Computed values

monoclinic PdTa2S5Se in Cm, two-dimensional crystal, 1L; DFT (LDA) (remark: doubtful); workfunction: 5.64 eV
WAlAs in I4mm, (110) surface, 4.6 Å film; DFT-PBEsol; workfunction: 4.25 eV
WSi2, (0001) slab, approximately 9 Å thick, with Sn on the outermost Si sites; HSE06+D3(BJ)-ATM (remark: doubtful: this k-mesh is coarse for a metal); workfunction: 3.59 eV
tetragonal LaLuN2 in P4/mmm, (110) slab, d_slab = 7.5 Å; DFT-PBEsol; workfunction: 2.33 eV